compound & space group & system & method & remark & result \\
\hline
HfS4Zr & P-3m1 & - & PET-OMat-S+D3(BJ) (machine-learned potential) & - & volume 21.7 Å³ per atom \\
InSbSe2Te & - & free-standing 2D crystal & PBE0@PBE & - & calculated smallest direct gap 2.202 eV \\
Sn3Ge3Si4 & Imm2 & +1.5% biaxial strain in the (001) plane & DFT-PBEsol & - & density of states within about 0.2 eV of the Fermi level 0.069 states/eV per atom; energy relative to the unstrained cell 3.670 meV/atom; mean in-plane stress, positive in tension 1.539 GPa \\
Hf2ZrTiSe8 & I-4 & - & SevenNet-l3i5 (machine-learned potential) & - & lowest optical phonon at the zone centre (negative if imaginary) -36.01 cm⁻¹ \\
Ba2O6ScTa & P4/mmm & +1.5% biaxial strain parallel to (110) & PET-OMat-S (machine-learned potential) & - & volume 14.7 Å³ per atom \\
Ga2SSe & P63mc & [1-100] axis strained uniaxially by +2% & PBE+D3(BJ) & - & hole mass (harmonic mean over directions) 0.302 m_e; energy relative to the unstrained cell 2.435 meV/atom; uniaxial stress, positive in tension 1.804 GPa \\
AgCu2Ni3Sn2 & Cmmm & -0.8% biaxial strain parallel to (100) & DFT-PBE & - & lattice constant a 8.024 Å; lattice constant b 14.55 Å; lattice constant c 3.945 Å; density 9.350 g/cm³; mean distance to the nearest neighbour 2.628 Å; shortest distance from Sn to its first shell of neighbours 2.565 Å \\
Cd5Te6Zn & C2/m & - & MACE-MPA-0 (machine-learned potential) & - & volume 29.8 Å³ per atom \\
T2-phase NaNbO3 & - & -1% biaxial strain parallel to (110) & CHGNet 0.3.0 (machine-learned potential) & - & energy relative to the unstrained cell 3.071 meV/atom; mean in-plane stress, positive in tension -3.911 GPa \\
rhombohedral KIO3 & R3m & started as R3 & SevenNet-0 (machine-learned potential) & doubtful & energy relative to the P1 structure 5.89 meV/atom \\
alpha-GeTe & - & (10-10) plane strained biaxially by -2.4%, remaining dimensions unchanged & DFT-PBEsol & - & mean in-plane stress, positive in tension -3.161 GPa \\
C5Si4Ti & I-4m2 & - & DFT-r2SCAN & - & hole mass (harmonic mean over directions) 0.603 m_e \\